Formula; Case; Method; Remark; Segregation energy at the most stable site, relative to a substitutional site in bulk Mo (negative = favorable segregation) [eV]
solute Rh at a Σ = 3 (110) twist boundary in BCC Mo; one segregated atom for every 0.84 nm² of boundary; RPBE; the same calculation in r2SCAN missed its lab check; -0.47